First-principles data

| Compound | Method | Remark | Adatom energy at the step bottom relative to the terrace [eV] |
|---|---|---|---|
| lone Ru adatom on stepped Ir(111) at the B step (triangular microfacet) | r2SCAN+rVV10 | functionals disagree on its spin | -1.041 |
| Ru/Cu(100), single adatom at a close-packed step | RPBE | the adatom is metastable, as it's lower once it enters or rearranges the surface | -0.482 |
| homoepitaxial Ru adatom at the A step of Ru(0001) (square microfacet, Cu in every third edge site) | RPBE | the added element's arrangement is assumed | -0.884 |
| Cu/Ta(110), single adatom at a close-packed step | r2SCAN+rVV10 | the program warned about an electronic state; the slab's magnetism may be an artefact | -0.416 |
| Ru/Mo(110), single adatom at a close-packed step | GGA-PBEsol | - | -0.336 |
| Rh/Rh(111), single adatom at an A-type step with alternating Rh and Mg edge atoms | GGA-PBEsol | the adatom is metastable, as it's lower once it enters or rearranges the surface; the added element's arrangement is assumed | -1.194 |
| single Ni adatom at an A-type step on Ni(111) | RPBE | - | -0.807 |
| lone Ru adatom on stepped Co(0001) at the B step (triangular microfacet) | r2SCAN+rVV10 | - | -0.849 |